Simulation summary

LDA on r2SCAN+rVV10 geometries predicts that a ferroelectric Pca2_1 Hf0.5Zr0.5O2(001) film sandwiched between O-terminated RuO2(100) electrodes under short-circuit conditions (8 cation planes thick, ordered alloy, rutile RuO2 strained to fit the film, abrupt single-domain model, polarization counted from cubic fluorite, with 1/2 H added for each outermost cation at its top interface, polarized toward the top interface) (remark: not checked against measurements; an electrode reconstructed; an energy is sensitive to spin; the reference film became distorted at an interface; includes any change in the interface's reconstruction) has an energy change from the stoichiometric interface (relative to H2 at 0 K, uncorrected) of -0.92 eV per H added.